{"formula": "cubic LiF (lithium fluoride)", "sg": "Fm-3m, No. 225", "case": "(001)-oriented surface, 5.9 Å slab", "experiment": "bulk LiF (Fm-3m): band gap 13.6 eV (direct, at zone centre)", "xc": "HSE06+D3(BJ)", "calculated Eg (direct) [eV]": 8.521}